| Compound | Symmetry | Theory | Vickers hardness (empirical estimate) [GPa] | Longitudinal speed of sound in a polycrystal [km/s] | Transverse speed of sound in a polycrystal [km/s] | Elastic Debye temperature [K] |
|---|---|---|---|---|---|---|
| Ga3BP4 | P-43m, No. 215 | DFT-PBEsol | 9.775 | 6.780 | 4.003 | 507.0 |
| Ga4Sb3As | P-43m, No. 215 | DFT-PBEsol | 4.949 | 4.230 | 2.437 | 268.4 |